First-principles data

r2SCAN+rVV10 predicts that the reaction Si-O + H2O → Si-OH + H-O of one molecule with one Si-O bond in Na2Si2O5 with an amorphous structure (for cleavage of an individual 1.57 Å Si–O bond chosen for a low-lying transition state, target Si bearing 4 O, departing O shared by 1 Si and 3 Na at 119°, 119° and 120° to that bond) (remark: a learned potential made the glass; other bonds change too) has a ΔE_ZPE (free gas + empty glass → pre-reactive complex) of 0.11 eV. transition-state theory on optB88-vdW//r2SCAN+rVV10 predicts that the reaction Ru(EtCp)2 → Ru(EtCp)* + EtCp* (Ru(EtCp)2 = bis(ethylcyclopentadienyl)ruthenium) at a full inhibitor layer of trichloro(propyl)silane (bound by Si(nPr)Cl3 → SiC3H7Cl2* + Cl*; 2.0 per nm²), less one molecule per cell, on bare (111) face of copper (1.48 nm² supercell, gas pressure 10 Pa) (remark: not checked against measurements; an unconfirmed saddle; the inhibitors move aside, over an unknown barrier; with estimated vibrations) has a log10 of the rate constant from the adsorbed state in s⁻¹ at 250 °C of 3.0.